Within vdW-DF3-opt1, Cd3ZnO4 in P-43m (remark: without LO-TO splitting) is found to have a highest Γ-point phonon frequency of 494 cm-1.
Within r2SCAN, CdHgZn₄Te₆ in P3m1 (remark: without LO-TO splitting) is found to have a highest Γ-point phonon frequency of 193 cm-1.
CuAlHf2O6 in R3 (at 8 GPa) was studied in PBEsol (remark: without LO-TO splitting), where its highest Γ-point phonon frequency equals 738 cm-1.
W2TiSiC4 in P3m1 (+2% biaxial strain in the (0001) plane) was studied in PET-MAD-S 1.6 (machine-learned potential) (remark: without LO-TO splitting), where its highest Γ-point phonon frequency equals 760 cm-1.